Computed values

With WC, we obtain for Ag4TeSeS4 (#8) (remark: doubtful: it includes the strain energy of another functional's geometry) an enthalpy of mixing ΔH_mix from the I4/m end members Ag4TeSe5 and Ag4TeS5 of 5.043 meV per atom.

With PBEsol, we obtain for Ag4TeSe2S3 (#12) (remark: doubtful: the cell and its end members may not have kept one structure) an enthalpy of mixing ΔH_mix from the I4/m end members Ag4TeSe5 and Ag4TeS5 of 4.124 meV per atom.